According to r2SCAN, Ca2RuPdSn4 in Amm2 (remark: metallic, and in good metals electrons carry most of the heat) has a bulk modulus divided by modulus of rigidity of 1.95, a compressional wave velocity of 4.14 km/s, a shear-wave speed cs of 2.29 km/s, a Debye sound velocity vD of 2.55 km/s, a Debye temperature θD of 269 K and a κph,min of 0.61 W m⁻¹ K⁻¹.
According to r2SCAN, Cu6FeGeSe8 in F-43m has a local magnetic moment on Cu of -0.12 μ_B and a local magnetic moment on Fe of 3.34 μ_B.
According to r2SCAN, BaMoCoP2 in I-4m2 has a Ba 5d partial density of states at the Fermi level per eV per Ba atom of 0.20, a Mo 4d partial density of states at the Fermi level per eV per Mo atom of 1.26, a Co 3d partial density of states at the Fermi level per eV per Co atom of 1.33 and a P 3p partial density of states at the Fermi level per eV per P atom of 0.14.
At the r2SCAN level, SrMnHfN3 in P21/m shows a hull distance of 100 meV/atom, a cohesive energy Ec of 5.47 eV atom⁻¹, a volumetric mass density of 6.59 g/cc and a DFT+SOC formation energy of -1.177 eV atom⁻¹.